Calculated properties

| Crystal | System | Theory | Remark | ⁶⁷Zn quadrupole coupling constant (C_Q) [MHz] |
|---|---|---|---|---|
| amorphous InGaZnO4 cooled from the melt at 3 K/ps | Zn atom (bonded to 3 O; to 4 O without the defect; 1.73 Å from the defect) at an O vacancy (charge 0; the missing O was bonded to 1 In, 1 Ga and 2 Zn; nearest metals Ga at 1.7 Å, Zn at 1.7 Å, In at 2.6 Å, Zn at 2.8 Å and Ga at 3.7 Å) | HSE06 on r²SCAN geometries | such values missed their lab check; a learned potential made the glass | 17.9 |